DFT results

rhombohedral YSc3C2 (R-3m) / MS-B86bl / average volume per atom: 19.4 Å³ per atom
monoclinic Cd2SnTe2Se2 (P2), at a pressure of 6 GPa / DFT-LDA (remark: doubtful: the gap is so narrow that the bands may be crossed or inverted) / computed energy band gap: 0.14 eV
AuPS2 (Pm) / PBE0 / computed minimum direct energy gap: 2.304 eV
cubic HfFeIrIn (F-43m) / HSE06 hybrid DFT / longitudinal sound speed in the polycrystalline material: 5.064 km s⁻¹ / aggregate shear-wave velocity VS: 2.941 km s⁻¹ / ΘD (elastic): 385.8 K
hexagonal KBeP (P-6m2) / HSEsol / me*: 0.49 m₀
rhombohedral NaTlBa2Br6 (R3) / r²SCAN-L / average volume per atom: 39.4 Å³ per atom
tetragonal Sc3Ru2Tl (P4/mmm) / PET-OMat-S (machine-learned potential) / average volume per atom: 18.8 Å³ per atom
hexagonal GeTe2 (P6_3mc) / HSE06 hybrid DFT (remark: doubtful: it includes the strain energy of another functional's geometry) / enthalpy of formation: 0.11 eV per atom